Simulation summary

1. interstitial H near the interface of SiO2 on the polar faces of 4H-SiC (model 3), 5.0 Å into the 4H-SiC from interface 1, the Si face, (0001), of 4H-SiC against SiO2, bonded to 1 C + 1 Si at charge +1, bonded to 4 Si at charge -1: HSE (remark: one site in one model; a metastable level; its depth differs with its charge; this method missed its lab check; includes rebonding) vertical level above valence band of 4H-SiC (charge 0 to -1) 1.99 eV, relaxation energy after the vertical transition (charge 0 to -1) 0.82 eV, vertical level above valence band of 4H-SiC (charge -1 to 0) 0.53 eV, relaxation energy after the vertical transition (charge -1 to 0) 0.63 eV, mass-weighted displacement ΔQ between the charge states (0/-1) 3.4 amu^½ Å